In2S3 in R-3c, +1% uniaxial strain along [11-20] by r²SCAN => hole mass (harmonic mean over directions) 0.708 m_e, energy relative to the unstrained cell 0.579 meV/atom, uniaxial stress, positive in tension 0.835 GPa
Sn$_{4}$H$_{8}$N$_{2}$S$_{2}$ in C2/c, monoclinic, +2% biaxial strain in the (001) plane by optB88-vdW => hole mass (harmonic mean over directions) 3.147 m_e
Ba3SrGe2O6 in P-3m1, +2% biaxial strain in the (10-10) plane by r²SCAN => hole mass (harmonic mean over directions) 1.005 m_e, energy relative to the unstrained cell 4.807 meV/atom, mean in-plane stress, positive in tension 2.111 GPa
Ga$_{2}$Se$_{3}$ in P6$_{1}$, hexagonal, +0.5% biaxial strain in the (10-10) plane by GGA-PBEsol => hole mass (harmonic mean over directions) 0.413 m_e, energy relative to the unstrained cell 0.203 meV/atom, mean in-plane stress, positive in tension 0.395 GPa
In5AlP6 in Pm, +1.5% biaxial strain in the (010) plane by GLLB-SC => hole mass (harmonic mean over directions) 0.222 m_e
Mg$_{4}$Pb$_{4}$Te$_{3}$SSe$_{4}$ in P1, triclinic by GGA-PBEsol => hole mass (harmonic mean over directions) 0.558 m_e
C$_{2}$H$_{4}$N$_{2}$Se$_{2}$ in P2$_{1}$/c, monoclinic, at 1 GPa by HSE06+D3 (remark: doubtful) => hole mass (harmonic mean over directions) 2.017 m_e
MgZn3STe3 in Amm2, +2% uniaxial strain along [100] by BLYP => hole mass (harmonic mean over directions) 0.317 m_e
C$_{12}$H$_{10}$CuN$_{12}$ in P$\bar{1}$, triclinic, +1.5% biaxial strain in the (001) plane by HSE06+D3(BJ) (remark: doubtful) => hole mass (harmonic mean over directions) 4.686 m_e
Na$_{2}$BaSrB$_{2}$O$_{6}$ in Cm, monoclinic, -2% biaxial strain in the (100) plane by r²SCAN (remark: doubtful) => hole mass (harmonic mean over directions) 2.028 m_e
ScAgZrSe4 in Imma by SCAN+rVV10 => hole mass (harmonic mean over directions) 0.302 m_e
Li2MgBr4 in Cmmm by PBEsol+D3(BJ) (remark: doubtful) => hole mass (harmonic mean over directions) 0.981 m_e